crystal & symmetry & functional & remark & enthalpy of mixing ΔH_mix from the R3m end members MoSeTe and WSeTe [meV atom⁻¹] \\
\hline
Mo2WSe3Te3 & Cm & MS2 & doubtful: it includes the strain energy of another functional's geometry & -2.069 \\